Computed values

With DFT-PBE, we obtain for La2SbF2Br (P4mm) a mean atomic volume of 23 Å3/atom. With MS2, we obtain for zirconium ruthenium carbide (ZrRu3C) (Pm-3m) a calculated Eg of 0.0 eV. With DFT-PBEsol, we obtain for HfTiPd2Cd2Zn2 (Pmm2) (1 + 1 superlattice) a Hf–neighbour distance averaged over the 12 closest atoms of 2.928 Å. Calculations on ordered In0.5Al0.5Sb0.5P0.5 (Pmm2) with DFT-PBEsol yield a ΔEf of -0.2 eV per atom. In the lab, RbBr (rocksalt, Fm-3m) shows a band gap of 7.4 eV. With PBE0@PBE, we obtain for CsCl-type rubidium bromide (Pm-3m) a calculated Eg of 6.0 eV. With DFT-PBEsol, we obtain for K2PtC2 (P-3m1) an electron effective mass m* of 0.24 m_0. Calculations on an isolated sheet of ordered InSe0.5S0.5 with PBE+D3(BJ) yield a ΔEf of -0.5 eV per atom. Calculations on ordered In0.5Ga0.5AlO3 (Cm) ((1+1) SL) with PBE0@PBE yield a calculated Eg of 5.2 eV. With DFT-PBEsol, we obtain for Ti4Ta2AlCrC4 (P-3m1) ((2+2) SL) a ΔEf of -0.6 eV per atom. With PBE+D3(BJ), we obtain for an isolated sheet of WSeTe (parallel-stacked bilayer with Se in the hollow position) a bilayer binding energy of 0.568 J/m². Calculations on ordered TiZrSi0.5Ge0.5 (C2/m) ((2+2) SL) with DFT-r2SCAN yield a mean atomic volume of 18 Å3/atom. With GFN1-xTB (tight binding), we obtain for ordered In0.5Al0.25Ga0.25P (P-4m2) ((1+1) SL) a mean atomic volume of 24 Å3/atom. Calculations on lead hafnate (PbHfO3) (P4mm) with DFT-PBEsol yield an a-axis lattice constant of 4.097 Å, a cell length c of 4.172 Å, a density of 10.28 g/cm3, an average distance from each atom to its closest neighbor of 2.134 Å and a Hf–neighbour distance averaged over the 6 closest atoms of 2.071 Å. With MACE-MPA-0 (machine-learned potential), we obtain for ordered LaTeBr0.5Cl0.5 (Pmc21) ((1+1) SL) a G_VRH of 25.99 GPa, a VRH Young's modulus of 67.49 GPa, a maximum phonon frequency at Γ (simulation cell) of 180.0 cm-1, a Poisson's ratio (Voigt–Reuss–Hill average) of 0.298, a longitudinal wave velocity of the polycrystalline aggregate of 3.864 km/s and a polycrystalline transverse sound velocity of 2.072 km/s. With PBE+D3(BJ), we obtain for NbWSe2S2 (P-6m2) ((2+2) SL) a density of 7.218 g/cm3, an average distance from each atom to its closest neighbor of 2.499 Å, an a-axis lattice constant of 3.288 Å, a cell length c of 12.26 Å, a S–neighbour distance averaged over the 3 closest atoms of 2.462 Å and a Se–neighbour distance averaged over the 3 closest atoms of 2.535 Å. Calculations on BaPbHf2O6 (P4/mmm) with SCAN yield an electron effective mass m* of 0.84 m_0.